Simulation summary

SiCl4 on the PF3-modified Mo3Si(110) slab (silicon termination, initial PF3 surface density 3.7 per nm²), 1.35 nm² of surface per periodic cell by rev-vdW-DF2 (remark: this method missed its lab check on clean surfaces) → E_ads (negative if bound) -0.51 eV, adsorption energy relative to that on the clean surface (positive = destabilized) -0.07 eV
Ti(OiPr)4 adsorbed on hydroxylated rutile SnO2(110), with 4.7 terminal OH and 4.7 bridging OH per nm², associative (non-dissociative) adsorption at 0.58 nm⁻² by r2SCAN+rVV10 (remark: not checked against measurements; depends on the slab's thickness; at best metastable, as a reacted form is lower in r2SCAN+rVV10) → adsorption energy E_ads (negative = exothermic) -1.57 eV
Al(CH3CH(CH2)CH3)3 adsorbed on Al/Sc-terminated Al3Sc(111) precovered with 2.5 (Cp) per nm², 2.03 nm² of surface per periodic cell by rev-vdW-DF2 (remark: this method missed its lab check on clean surfaces) → E_ads (negative if bound) -1.13 eV
SiH2Cl2 adsorbed on GaN(10-10), with one F on each top Ga and one H on each top N, coverage 1.01 per nm², intact by ωB97M-V//r2SCAN+rVV10 (remark: not checked against measurements; at best metastable, as a reacted form is lower in r2SCAN+rVV10) → adsorption energy E_ads (negative = exothermic) -0.58 eV
Br on the clean (-111) surface of monoclinic HfO2, at an adsorbate coverage of 0.76 per square nanometre by HSE06-D3//r2SCAN+rVV10 (remark: not checked against measurements) → adsorption energy E_ads (negative = exothermic) -1.19 eV, energy of adsorption from half an isolated Br2 molecule -0.04 eV
Rh(hfac)(CO)2 adsorbed on Rh(111) precovered with 15.9 Zn per nm², 1.57 nm² cell, hfac: hexafluoroacetylacetonate by optB88-vdW//rev-vdW-DF2 (remark: the same calculation in rev-vdW-DF2 missed its lab check on clean surfaces) → E_ads (negative if bound) -1.19 eV, adsorption energy relative to that on the clean surface (positive = destabilized) 2.22 eV
octafluorocyclobutane adsorbed on α-cristobalite SiO2(101) with 4.9 F per nm², associative (non-dissociative) adsorption at 0.61 nm⁻² by HSE06-D3//r2SCAN+rVV10 (remark: not checked against measurements) → adsorption energy E_ads (negative = exothermic) -0.28 eV
Si2Cl6 on CoSi(100) (Co/Si termination) precovered by N,N′-dimethylacetamidinate at 2.6 per nm², 1.56 nm² cell, Me-amd: N,N'-dimethylacetamidinate by r2SCAN+rVV10//rev-vdW-DF2 (remark: the same calculation in rev-vdW-DF2 missed its lab check on clean surfaces; the slab's lower magnetic state isn't used) → E_ads (negative if bound) -1.48 eV